First-principles data

Sr$_2$Hg$_2$PbBi [P3m1, No. 156], no spin
functional: r2SCAN meta-GGA
formation energy per atom: -0.60 eV per atom

CsRh2Cd4 [P4/mmm]
functional: r2SCAN meta-GGA
mass density: 6.77 g cm⁻³
energy relative to competing phases: 109 meV per atom
atomization energy per atom: 2.32 eV per atom
electronic density of states at the Fermi level N(E$_F$): 0.45 per eV per atom